First-principles data

According to HSE06, orthorhombic TiTa$_2$C$_3$ [Immm] has a calculated band gap of 0.00 eV.